DFT results

Compound; Space group; Functional; Mean nearest-neighbour (NN) distance of potassium for a coordination number of 4 [angstrom]; Mean nearest-neighbour (NN) distance of rubidium for a coordination number of 4 [angstrom]
monoclinic Pb2KRbS3; Cm; r2SCAN; 3.085; 3.224